Computed values

When SrZnF4 (Cmc21) is calculated with r2SCAN, with faces that PET-OMat relaxed and DFT didn't, the nanoparticle formation energy at a size of 5 nm, from slabs relaxed only with a machine-learned interatomic potential is -3.351 eV per atom.
We ran r2SCAN, with faces that PET-OMat relaxed and DFT didn't on monoclinic AlNbO4 (C2/m) and found that its nanoparticle formation energy at a size of 5 nm, from slabs relaxed only with a machine-learned interatomic potential is -3.015 eV per atom.